First-principles data

thermal ALD of Rh on Rh(111) from RhF6, then CH3OH, doses: 10 Pa for 2 s then 100 Pa for 10 s, with 5 s purges | a mean-field microkinetic model on rev-vdW-DF2 (worse than guessing on published processes) (remark: this model missed its lab check; saturation is unsure, as dense layers rebuild the surface; by-products leave only because the model's crowding weakens their binding; self-limited growth) | net growth per cycle (GPC) of Rh at 300 °C: 0.22 atoms/nm²